Calculations on the gas-phase ion-pair formation e⁻ + Ta(NtBu)H3 → TaH3⁻ + NtBu⁺ (rearranged) + e⁻ with PBE0-D3(BJ)//ωB97X-D3(BJ) (remark: not checked against measurements) yield a thermodynamic energy threshold E$_{thr}$ at 0 K of 11.46 eV.
Calculations on the gas-phase dissociative ionization e⁻ + OF2 → OF⁺ + F + 2 e⁻ with B2GP-PLYP-D3(BJ)//ωB97X-D3(BJ) (remark: not checked against measurements) yield a thermodynamic energy threshold E$_{thr}$ at 0 K of 14.16 eV.
Calculations on the gas-phase dissociative ionization e⁻ + ZrH4 → ZrH3 + H⁺ + 2 e⁻ with B2GP-PLYP-D3(BJ)//ωB97X-D3(BJ) (remark: not checked against measurements) yield a thermodynamic energy threshold E$_{thr}$ at 0 K of 16.57 eV.
With CCSD(T)//ωB97X-D3(BJ), we obtain for the gas-phase dissociative electron attachment e⁻ + Nb(O)Me2 → Nb(O)Me⁻ + CH3 (remark: not checked against measurements; some of this molecule's thresholds have a large triples correction; a ground state's spin is unsure) a thermodynamic energy threshold E$_{thr}$ at 0 K of 1.97 eV.